We ran DFT-HSE06 on the (10-10) surface plane of Sc2Zn3Al (space group #194) (13.6 Å slab) and found that its calculated electronic band gap is 0.00 eV. We ran r2SCAN-L on neutral O at an interstitial site (O_i) in Hf2GaN (space group #194) (supercell of 32 atoms) and found that its near-Fermi-level density of states (DOS, window half-width ≈ 0.4 eV) is 0.302 states/eV per atom. We ran r2SCAN+rVV10+SOC on the (11-20) surface plane of BaCaS2 (space group #194) (4.2 Å slab) and found that its E_surf is 0.70 J m-2. When Ta6VFe (space group #139) is calculated with DFT-HSE06 (remark: doubtful: it includes the strain energy of another functional's geometry), the ΔHf is 0.09 eV/atom.